tetragonal MnAl₂Te₄ [I-42m, tetragonal] by LDA → magnetic moment per atom 0.0 μB per atom
monoclinic MoW₂N₃ [Cm, monoclinic] by HSE06 → DOS within ~0.2 eV of E_F 0.423 states/eV per atom
cubic ErCu₄In [F-43m, cubic] by HSE06 → theoretical bandgap 0.0 eV
ScGaS3 [P21/m] by rVV10 → maximum zone-centre phonon frequency ω_max of the modelled cell 382.1 cm^-1